1. Ge<sub>5</sub>Mn<sub>6</sub>NbSiTa<sub>2</sub>Ti<sub>3</sub> (Amm2): r2SCAN meta-GGA shear modulus 89 GPa, Young's modulus 221 GPa
2. Cd<sub>2</sub>FeMgO<sub>8</sub>Sn<sub>2</sub> (C2): r2SCAN+U shear modulus 47 GPa, Young's modulus 126 GPa